DFT results

[r2SCAN+rVV10] RuCs2O3 (P-62c, no. 190): ΔE_hull = 25 meV atom⁻¹, atomization energy per atom = 4.23 eV atom⁻¹, volumetric mass density = 4.31 g cm⁻³